PBE predicts that RuCo5 (P-3m1) (-3.6% biaxial strain in the (0001) plane, other dimensions held) has a magnetization M of 1.24 μ_B/atom.
PBEsol predicts that CuCd2Zn5O8 (P3m1) has a magnetization M of 0.03 μ_B/atom.
PBE predicts that tetragonal Ag1 Au1 Ti6 (I4/mmm, #139) (remark: doubtful) has a magnetization M of 0.15 μ_B/atom.
PBEsol gives tetragonal perovskite potassium chromium trifluoride a magnetization M of 0.80 μ_B/atom.
r²SCAN predicts that monoclinic Co3 Ge1 Pd1 Si1 (Pm, #6) has a magnetization M of 0.46 μ_B/atom.
PBEsol gives FeGa2Te4 (P-42m) a magnetization M of 0.00 μ_B/atom.
PBE+U predicts that monoclinic Al1 Cr3 Mg2 O8 (C2/m, #12) has a magnetization M of 0.21 μ_B/atom.
PBE gives FeCoB (Cm) a magnetization M of 1.01 μ_B/atom.
LDA (VWN) predicts that CsTiICl2 (P4/mmm) has a magnetization M of 0.40 μ_B/atom.
PBE predicts that MnZnOTe (P3m1) (-2% biaxial strain in the (0001) plane) has a magnetization M of 1.25 μ_B/atom.
PBE gives Ti3MnNi2Ge3 (Amm2) a magnetization M of 0.13 μ_B/atom.
PBE+U gives hexagonal Co3 Eu1 Ga2 (P6/mmm, #191) a magnetization M of 0.82 μ_B/atom.
r2SCAN+rVV10 gives NiGa2O4 (I4/mmm) a magnetization M of 0.24 μ_B/atom.
LDA predicts that rhombohedral Fe2 Pt3 (R-3m, #166) ((0001) in-plane biaxial strain of -0.5%) has a magnetization M of 1.04 μ_B/atom.
r2SCAN+D3(BJ) gives hexagonal S4 V1 W1 (P-6m2, #187) a magnetization M of 0.16 μ_B/atom.
PBEsol gives HgCr2S4 (Fd-3m) (-3% uniaxial strain along [110], other dimensions held) (remark: doubtful: the k-mesh, or the interpolation on it, may be too coarse) a magnetization M of 0.85 μ_B/atom. When unstrained HgCr2S4 (spinel, Fd-3m) is measured, the saturation moment per atom is 0.78 μB (in a saturating field, metamagnetic, spiral order in zero field).
LDA gives cubic Ca2 Co1 Fe1 O6 (Fm-3m, #225) a magnetization M of 0.52 μ_B/atom.
LDA gives L11 NiCu (R-3m, #166) ((0001) in-plane biaxial strain of -2%) (remark: doubtful) a magnetization M of 0.00 μ_B/atom.
RPBE predicts that NaBiRu2O6 (R3) has a magnetization M of 0.39 μ_B/atom.
r²SCAN gives monoclinic Ba3 O8 Ti3 (C2/m, #12) a magnetization M of 0.07 μ_B/atom.
PBEsol predicts that KCuMnN2 (P-4m2) has a magnetization M of 0.58 μ_B/atom.
LDA gives monoclinic S4 Sn1 V1 (C2/m, #12) (uniaxial strain ∥ [001]: +2.4%) a magnetization M of 0.02 μ_B/atom.
PBE+U gives tetragonal F5 Fe1 Na2 Rb1 (P4/mbm, #127) a magnetization M of 0.44 μ_B/atom.
LDA predicts that B8 FeO (P63/mmc) (+3% uniaxial strain along [11-20]) has a magnetization M of 0.00 μ_B/atom.
PBEsol gives NbV2MoS6 (R3) (+1% biaxial strain in the (0001) plane) a magnetization M of 0.07 μ_B/atom.
r²SCAN predicts that orthorhombic Cr1 O8 Ru1 Sr4 (Cmmm, #65) has a magnetization M of 0.00 μ_B/atom.
PBE+D3(BJ) gives trigonal Mo1 S8 V1 W2 (P3m1, #156) (at 0.5 GPa) a magnetization M of 0.06 μ_B/atom.
PBE+U gives tetragonal B12 Gd1 La1 (P4/mmm, #123) a magnetization M of 0.00 μ_B/atom.
PBEsol gives VZr7N8 (P-3m1) a magnetization M of 0.12 μ_B/atom.
r²SCAN gives IrCo2Ag (P3m1) a magnetization M of 1.09 μ_B/atom.
r²SCAN gives monoclinic Fe2 Ni1 Pt1 (P2/m, #10) a magnetization M of 1.76 μ_B/atom.
PBE+U predicts that orthorhombic C7 Gd3 W1 (Cmcm, #63) has a magnetization M of 2.00 μ_B/atom.